Computed values

Within rev-vdW-DF2//r²SCAN+rVV10, the etch reaction ZrF4(s) + 2 CH3CN(g) → ZrF4(CH3CN)2(g) of bulk crystalline ZrF4 (C2/c) (remark: only r2SCAN+rVV10 has a lab check's verdict) is found to have an energy of the overall reaction per atom removed of 0.77 eV. An interstitial nitrogen atom in 3C-SiC (F-43m) (3C polytype, charge 0, C2v symmetry, local vibrational mode: the 3rd highest of 4) was studied in PBEsol at r²SCAN's lattice, where its harmonic wavenumber ν̃ equals 1010 1/cm. Within rev-vdW-DF2, the band of the O-H stretch of hydrogen-bonded OH bonded to Si (2 modes per cell) at the reacting site before the step Hf-O-H* + InMe3 → Hf-O-InMe2* + CH4 (earlier: HfCl4 binds at O-H and loses Cl as HCl, then H2O replaces the grafted group's Cl with OH, releasing HCl (three times)) on hydroxylated (101) face of α-cristobalite SiO2 with 4.9 OH nm⁻² present as single silanols (1.6 nm² cell) (remark: such values missed their lab check in r2SCAN+rVV10) is found to have an intensity-weighted mean harmonic frequency of 3206 1/cm. a single H substituting for one O in amorphous Sn–Zn oxide of composition Sn:Zn = 1:1 (charge +1, with H bonded to Sn at 1.79 Å, Sn at 2.33 Å, and 2.81 Å from the nearest O) was studied in r2SCAN (remark: a learned potential made the glass; this method's wavenumbers just missed their lab check), where its maximum harmonic vibrational wavenumber of H equals 1559 1/cm and its net Bader charge of H equals -0.45 e. A suspended (110)-oriented film, 2.97 nm in thickness, of cubic AuAl2 (Fm-3m) (14 atomic layers) was studied in r2SCAN (remark: this method missed its lab check on elements' work functions), where its work function equals 4.62 eV. In-for-As substitution near the interface of HfO2 with In-terminated InAs(001) (8.2 Å into the InAs from interface 1, the upper cation-terminated (001) face of InAs against HfO2, at a site bonded to 4 In) was studied in HSE06 (remark: one site in one model; this method missed its lab check), where its U_eff (q = 0) equals 0.35 eV and its U_eff (q = -1) equals 0.30 eV. BAs (F-43m) with Mg on 1.56% of the B sites (5.7×10²⁰ cm⁻³) (periodic array of neutral dopants, at the undoped r2SCAN lattice, no spin-orbit coupling) was studied in TASK on r²SCAN geometries (remark: not checked against measurements), where its p/NA equals 1. A complex of a magnesium atom occupying a gallium lattice site and a missing phosphorus atom in zinc-blende GaP (charge -2, atom: P with 3 Ga at 2.32 to 2.34 Å and 1 Mg at 2.52 Å, 2.5 Å from the defect) was studied in PBEsol ΔSCF on r²SCAN geometries (remark: such values missed their lab check, which had only other elements; one k-point can split like atoms by about 0.3 eV), where its P 2p XPS chemical shift relative to the defect-free host equals -0.99 eV. Within PBE0-D3(BJ)//ωB97X-D3(BJ), the gas-phase protolysis TiH2I2 + H2 → TiH3I + HI (remark: the same calculation in ωB97M-V missed its lab check on transition metals' reaction enthalpies) is found to have an enthalpy of reaction at 298 K of 186.4 kJ mol⁻¹. Within RPBE, a single B adatom on clean ZrN(100) (remark: the same calculation in r2SCAN+rVV10 missed its lab check on barriers; the program warned about an electronic state) is found to have a lowest hopping diffusion barrier of 2.094 eV. A surface Ga atom (bonded to 3 O, and to Cl of the adsorbate; level with the adsorbate-free surface's top heavy atom) beside reacted Cl2 (split into Cl (on O) and Cl (on Ga)) on bare β-Ga2O3(010) (coverage 0.73 per nm²) was studied in r²SCAN+rVV10 (remark: the surface is metastable, as it has a lower form; other products may be lower), where its distance from Ga to its nearest bonded O neighbour equals 1.80 Å, its maximum bond distance r_max(Ga–O) equals 1.93 Å and its interatomic distance of the Ga-Cl bond (substrate to adsorbate) equals 2.25 Å. Within r²SCAN+rVV10, the etch step *TaOCl + *Cl → TaOCl2(g) (the Ta is an adatom, and takes Cl from the terrace) on Ta(110) bearing 3.3 terrace Cl per nm² (1.23 nm² cell) (remark: not checked against measurements; the open-shell product is less sure) is found to have a reaction energy with the separated products as the final state of 5.62 eV, an E_des(product) of 4.95 eV and an energy to desorb the gaseous product from its lowest-energy adsorbed form found of 5.03 eV. A Si dangling bond (backed by three Si) with added F (charge 0; 0.3 Å into the Si from the interface; nearest its centre are F at 0.8 Å, Si at 0.8 Å and Si at 2.7 Å) in a stack of Si2N2O-covered Si(001) was studied in PBEsol on HSE06 geometries (remark: atoms' shifts narrowly missed their lab check; one small model of the interface), where its initial-state shift in the 1s binding energy of one oxygen atom caused by the defect centered 3.2 Å away equals -0.10 eV, its initial-state shift in the 1s binding energy of one oxygen atom caused by the defect centered 3.4 Å away equals -0.10 eV, its initial-state shift in the 1s binding energy of one nitrogen atom caused by the defect centered 3.4 Å away equals 0.02 eV, its initial-state shift in the 2p binding energy of one silicon atom caused by the defect centered 3.8 Å away equals -0.04 eV, its initial-state shift in the 2p binding energy of one silicon atom caused by the defect centered 3.9 Å away equals 0.00 eV and its defect-induced Si 2p BE shift without final-state effects (mean of 2 atoms 4.0 Å from the defect center) equals 0.04 eV. Within HSE06, a complex of a calcium atom occupying an aluminum lattice site and a lanthanum atom occupying an aluminum lattice site in corundum (Al2O3) (charge 0, spin 1/2, about C1 symmetry, nucleus: O with 2 Al at 1.87 to 1.92 Å, 1 O at 2.14 Å, 1 La at 2.18 Å and 1 Ca at 2.24 Å, 2.14 Å from the atom with the most spin) is found to have a PAW-sphere p spin population of the atom of 0.361 electrons. Within DD-PBE0 on HSE06 geometries, a complex of a calcium atom occupying an aluminum lattice site and a missing nitrogen atom in w-AlN (charge +1, spin 1/2, about Cs symmetry, nucleus: Al with 4 N at 1.87 to 1.93 Å, 2.97 Å from the atom with the most spin, mean of 2 alike) is found to have a N↑ − N↓ in the atom's Voronoi cell of 0.003 electrons. Within r²SCAN on HSE06 geometries, a complex of an aluminum atom occupying a zinc lattice site and a copper atom occupying a zinc lattice site in B4 ZnO (charge +1, spin 1/2, about Cs symmetry, nucleus: Zn with 4 O at 1.97 to 1.99 Å, 3.18 Å from the atom with the most spin, mean of 2 alike) is found to have a zinc-67 nuclear quadrupole coupling constant (NQCC) of -3.27 MHz and a N↑ − N↓ in the atom's Voronoi cell of 0.002 electrons.